Simulation summary

Task: estimate the mBEEF result for InNiSi2Y (space group I-4m2).
Answer: computed band gap 0.00 eV

Measurements on unstrained Cu2S4SiZn (orthorhombic wurtz-stannite, Pmn21) find an optical gap of 3.25 eV (optical band edge).
Task: estimate the RS-DDH result for Cu2S4SiZn (space group Pmn2_1) (ε_[001] = +1.5%, uniaxial).
Answer: computed band gap 2.64 eV

Q: What does HSE06 give for Hf3Si (space group Pm-3m) (at the lattice parameters of Ti3Si)?
A: The computed band gap is 0.00 eV.

Task: estimate the HSE06 result for ordered Zn0.5Hg0.5O (space group C2/c).
Answer: computed band gap 2.48 eV

Task: estimate the rev-vdW-DF2 result for CuScSe2 (space group P3m1).
Answer: computed band gap 0.78 eV

Experimentally, Si (phase not stated) has a band gap of 1.12 eV (near room temperature).
Q: What does r2SCAN give for Si (space group C2/m)?
A: The computed band gap is 0.43 eV.

Task: estimate the WC result for LaAl4 (space group I4/mmm).
Answer: computed band gap 0.00 eV

Q: What does evGW0@PBEsol give for Cu2O3SSc2 (space group Cm)?
A: The computed band gap is 2.50 eV.

Q: What does r2SCAN give for Sr4As2BrI (space group R-3m)?
A: The computed band gap is 1.81 eV.

Task: estimate the HSE06 result for thortveitite (O7Sc2Si2).
Answer: computed band gap 6.39 eV

In the lab, GeP2Zn (I-42d) shows a band gap of 2.2 eV.
Q: What does GAM give for chalcopyrite-type GeP2Zn?
A: The computed band gap is 1.61 eV.

Q: What does GW (G₀W₀@HSE06) give for Ag3NaSe4Sn (space group P-43m)?
A: The computed band gap is 1.69 eV.